NH4P4NH2I8 (space group P1) by r2SCAN+D4 → mass per unit volume 3.51 g/cm^3
BiAcPo (space group I4/mmm) by r2SCAN → mass per unit volume 9.63 g/cm^3, formation energy with respect to competing phases -64 meV per atom, atomization energy per atom 3.91 eV/atom, density of states at the Fermi level 0.21 per eV per atom
GaMo2C MAX phase (space group P6_3/mmc) by PBE → mass per unit volume 8.46 g/cm^3, formation energy with respect to competing phases 15 meV per atom, atomization energy per atom 5.91 eV/atom, density of states at the Fermi level 0.58 per eV per atom [experiment: density 8.79 g/cm³ (theoretical density from lattice parameters)]
Cr3Fe2Cu5O10 (space group C2/m) by r2SCAN+U → mass per unit volume 5.57 g/cm^3, formation energy with respect to competing phases 5 meV per atom
BaLaNiO4 (space group I4mm) by r2SCAN → mass per unit volume 6.86 g/cm^3, formation energy with respect to competing phases 27 meV per atom, atomization energy per atom 5.72 eV/atom, density of states at the Fermi level 0.11 per eV per atom
GaMnOs2 (space group Fm-3m) by r2SCAN → mass per unit volume 15.68 g/cm^3, atomization energy per atom 5.68 eV/atom, density of states at the Fermi level 0.39 per eV per atom
TiMnNaI7 (space group R3) by PBE → mass per unit volume 3.01 g/cm^3, formation energy with respect to competing phases 66 meV per atom, atomization energy per atom 2.65 eV/atom
LiCuCl4 (space group P-1) by r2SCAN+rVV10 → mass per unit volume 2.90 g/cm^3, formation energy with respect to competing phases 90 meV per atom, atomization energy per atom 2.89 eV/atom
CsF (space group F-43m) by r2SCAN → mass per unit volume 3.55 g/cm^3, formation energy with respect to competing phases 96 meV per atom, atomization energy per atom 3.54 eV/atom [experiment: CsF (Fm-3m): density 4.64 g/cm³ (single crystal), cohesive energy 164.5 kcal/mol]
Bi2Au3Rb3 (space group R-3m) by r2SCAN → mass per unit volume 7.61 g/cm^3, formation energy with respect to competing phases -15 meV per atom, atomization energy per atom 2.58 eV/atom
CuFeO(PO4) (space group C2/c) by r2SCAN+rVV10 → mass per unit volume 4.49 g/cm^3, atomization energy per atom 5.16 eV/atom
Ni2ScSb (space group Fm-3m) by r2SCAN → mass per unit volume 7.91 g/cm^3, formation energy with respect to competing phases 210 meV per atom, atomization energy per atom 4.50 eV/atom, density of states at the Fermi level 0.44 per eV per atom
Be2MgP2 (space group P-3m1) by LAK → mass per unit volume 2.43 g/cm^3, formation energy with respect to competing phases -53 meV per atom
LiGeSbO4 (space group P1) by r2SCAN+U → mass per unit volume 4.41 g/cm^3
CrFeMnS4 (space group Imma) by r2SCAN → mass per unit volume 3.75 g/cm^3, formation energy with respect to competing phases 32 meV per atom, atomization energy per atom 4.20 eV/atom, density of states at the Fermi level 0.04 per eV per atom
Re5V3B4 (space group P1), without spin polarization by r2SCAN → mass per unit volume 14.12 g/cm^3, atomization energy per atom 6.89 eV/atom, density of states at the Fermi level 0.52 per eV per atom
Th2La2GeS5 (space group Pmn2_1) by PBE → mass per unit volume 6.49 g/cm^3, formation energy with respect to competing phases 102 meV per atom, atomization energy per atom 5.82 eV/atom, density of states at the Fermi level 0.27 per eV per atom
ScRbF4 (space group P2_1/m) by r2SCAN+rVV10 → mass per unit volume 3.58 g/cm^3, formation energy with respect to competing phases 17 meV per atom, atomization energy per atom 5.36 eV/atom
AlInTeO6 (space group P312) by r2SCAN → mass per unit volume 6.10 g/cm^3, atomization energy per atom 4.78 eV/atom
AuRbS2 (space group P4/mbm) by r2SCAN → mass per unit volume 5.36 g/cm^3, formation energy with respect to competing phases -19 meV per atom, atomization energy per atom 3.23 eV/atom
face-centered cubic Pb by r2SCAN → mass per unit volume 11.03 g/cm^3, formation energy with respect to competing phases -1 meV per atom, atomization energy per atom 2.82 eV/atom, density of states at the Fermi level 0.49 per eV per atom [experiment: density 11.3 g/cm³ (fc cubic, 293 K), cohesive energy 2.04 eV per atom (fcc)]
Sn6Mn6Sc (space group P6/mmm) by PBE → mass per unit volume 7.97 g/cm^3, formation energy with respect to competing phases 15 meV per atom, atomization energy per atom 3.68 eV/atom, density of states at the Fermi level 0.38 per eV per atom
Li2HgSn (space group F-43m) by r2SCAN → mass per unit volume 7.16 g/cm^3, formation energy with respect to competing phases 3 meV per atom, atomization energy per atom 2.07 eV/atom, density of states at the Fermi level 0.07 per eV per atom
orthorhombic BeSiN2 (space group Pna21) by r2SCAN+rVV10 → mass per unit volume 3.25 g/cm^3, formation energy with respect to competing phases -150 meV per atom, atomization energy per atom 6.03 eV/atom [experiment: density 3.24 g/cm³ (298 K, X-ray)]